Computed values

According to r2SCAN+rVV10, Sr8Bi3AsI4 (R-3m) has an average atomic basin volume of strontium from Bader analysis of 22.0 Å3, an average atomic basin volume of bismuth from Bader analysis of 58.8 Å3, an average atomic basin volume of arsenic from Bader analysis of 49.9 Å3 and an average atomic basin volume of iodine from Bader analysis of 55.8 Å3.

According to r2SCAN+rVV10, Pt2VSe6 (P2_1/m) has an average atomic basin volume of platinum from Bader analysis of 17.3 Å3, an average atomic basin volume of vanadium from Bader analysis of 10.0 Å3 and an average atomic basin volume of selenium from Bader analysis of 25.7 Å3.

At the r2SCAN meta-GGA level, Ba2YO4 (I4/mmm) shows an average atomic basin volume of barium from Bader analysis of 25.3 Å3, an average atomic basin volume of yttrium from Bader analysis of 11.6 Å3 and an average atomic basin volume of oxygen from Bader analysis of 16.6 Å3.

According to r2SCAN meta-GGA, Ca2MgRh5B2 (P4/mbm) has an average atomic basin volume of calcium from Bader analysis of 11.4 Å3, an average atomic basin volume of magnesium from Bader analysis of 5.6 Å3, an average atomic basin volume of rhodium from Bader analysis of 20.0 Å3 and an average atomic basin volume of boron from Bader analysis of 7.6 Å3.

At the r2SCAN meta-GGA level, RbPb2Ta3O10 (P4/mmm) shows an average atomic basin volume of rubidium from Bader analysis of 28.5 Å3, an average atomic basin volume of lead from Bader analysis of 18.9 Å3, an average atomic basin volume of tantalum from Bader analysis of 9.3 Å3 and an average atomic basin volume of oxygen from Bader analysis of 14.4 Å3.

At the r2SCAN meta-GGA level, CaCuAgSn2 (I-4m2) shows an average atomic basin volume of calcium from Bader analysis of 15.8 Å3, an average atomic basin volume of copper from Bader analysis of 18.3 Å3, an average atomic basin volume of silver from Bader analysis of 22.9 Å3 and an average atomic basin volume of tin from Bader analysis of 29.1 Å3.

At the r2SCAN meta-GGA level, Gd2ReB6 (Pbam) shows an average atomic basin volume of gadolinium from Bader analysis of 14.3 Å3, an average atomic basin volume of rhenium from Bader analysis of 15.5 Å3 and an average atomic basin volume of boron from Bader analysis of 9.2 Å3.

According to r2SCAN meta-GGA, Ti3V2Al3 (Immm) has an average atomic basin volume of titanium from Bader analysis of 12.8 Å3, an average atomic basin volume of vanadium from Bader analysis of 14.8 Å3 and an average atomic basin volume of aluminum from Bader analysis of 18.9 Å3.